DFT results

Formula	Space group	System	Method	Remark	Result
K4BaTa6Si4O26	Amm2	Ce on Ta's site	r2SCAN, against HSE06's band edges	-	defect's donor level, below the conduction-band bottom 3.88 eV; defect's acceptor level, above the valence-band top 0.95 eV; defect's deepest level, from the nearer band edge 0.95 eV
CdHg2Te3	#9	interstitial Ag (Ag_i)	a hydrogen-like model (on r2SCAN+rVV10's band mass)	a hydrogen-like estimate	defect's donor level, below the conduction-band bottom 0.00 eV; defect's deepest level, from the nearer band edge 0.00 eV
WO3	#62	W-site vanadium	r2SCAN, against HSE06's band edges	-	defect's donor level, below the conduction-band bottom 1.89 eV; defect's acceptor level, above the valence-band top 1.21 eV; defect's deepest level, from the nearer band edge 1.21 eV
AlGaAsP	#160	Al-site Co (Co_Al)	r2SCAN, against HSE06's band edges	-	defect's donor level, below the conduction-band bottom 1.91 eV; depth of Co's deepest level 0.36 eV; defect's acceptor level, above the valence-band top 0.36 eV
GaBe2CuS4	#121	Ga-site Mn (Mn_Ga)	r2SCAN, against HSE06's band edges	-	defect's donor level, below the conduction-band bottom 2.82 eV; defect's acceptor level, above the valence-band top 1.10 eV; defect's deepest level, from the nearer band edge 1.10 eV
Cu2Ba2S3	#12	interstitial Zn (Zn_i)	r2SCAN+rVV10, against HSE06's band edges	-	defect's donor level, below the conduction-band bottom 1.18 eV; defect's deepest level, from the nearer band edge 0.33 eV
GaCuTeSe	#24	Cu-site Co (Co_Cu)	r2SCAN+rVV10, against HSE06's band edges	-	defect's donor level, below the conduction-band bottom 0.73 eV; defect's deepest level, from the nearer band edge 0.50 eV; peak of the defect's emission 0.60 eV; defect's classical barrier to capture 0.74 eV
Ga6Sr5O14	#14	Ga-site Ge (Ge_Ga)	r2SCAN, against HSE06's band edges	-	defect's donor level, below the conduction-band bottom 0.60 eV; defect's acceptor level, above the valence-band top 4.23 eV; defect's deepest level, from the nearer band edge 0.60 eV
2H-SiC	#186	Si-site Mn (Mn_Si)	r2SCAN, against HSE06's band edges	-	defect's donor level, below the conduction-band bottom 1.79 eV; defect's acceptor level, above the valence-band top 1.82 eV
CdCu2GeSe2S2	#5	Ge-site vanadium	r2SCAN, against HSE06's band edges	-	defect's donor level, below the conduction-band bottom 0.82 eV; defect's acceptor level, above the valence-band top 0.92 eV; defect's deepest level, from the nearer band edge 0.38 eV
TeSe	#1	interstitial Ni (Ni_i)	r2SCAN+rVV10, against HSE06's band edges	-	defect's donor level, below the conduction-band bottom 0.77 eV; defect's deepest level, from the nearer band edge 0.25 eV
Ti5BaO11	#14	Ti-site Al (Al_Ti)	r2SCAN, against HSE06's band edges	-	defect's donor level, below the conduction-band bottom 3.19 eV; defect's acceptor level, above the valence-band top 1.10 eV; defect's deepest level, from the nearer band edge 1.10 eV
HgMg3Te4	#215	Mg-site Li (Li_Mg)	r2SCAN+rVV10, against HSE06's band edges	-	defect's donor level, below the conduction-band bottom 1.65 eV; defect's acceptor level, above the valence-band top 0.38 eV; defect's deepest level, from the nearer band edge 0.38 eV; peak of the defect's emission 1.14 eV; defect's classical barrier to capture 0.70 eV
Ta3Bi7O18	#1	interstitial S (S_i)	r2SCAN, against HSE06's band edges	-	defect's donor level, below the conduction-band bottom 1.76 eV; defect's acceptor level, above the valence-band top 1.90 eV; defect's deepest level, from the nearer band edge 1.76 eV
Ag3SbS4	#31	interstitial H (H_i)	r2SCAN, against HSE06's band edges	-	defect's donor level, below the conduction-band bottom 0.42 eV; defect's deepest level, from the nearer band edge 0.42 eV; defect's acceptor level, above the valence-band top 0.77 eV; formation energy of interstitial H⁺ at the valence-band top 0.36 eV
Mo6Th2SrK2O24	#2	Sr-site Cu (Cu_Sr)	r2SCAN, against HSE06's band edges	-	defect's donor level, below the conduction-band bottom 2.74 eV; defect's acceptor level, above the valence-band top 2.72 eV; defect's deepest level, from the nearer band edge 1.30 eV